formula & case & functional & remark & length of the new Ge-F bond in the product [Å] & length of the new Si-H bond in the product [Å] \\
\hline
H-covered Si0.5Ge0.5(100) surface (2×1, 1 H on each dimer atom) & etch step (*Ge)(*Si)GeF2 + HF(g) → (*Ge)GeF3 + *SiH (HF breaking the Ge-Si back bond; once the site has reacted with 1 HF), at the Ge that loses its 2.39 Å bond, starting from F at 1.75 and 1.77 Å, Si at 2.39 Å and Ge at 2.43 Å, 1.22 nm² surface cell & r²SCAN+rVV10 & one random arrangement of the alloy & 1.73 & 1.49 \\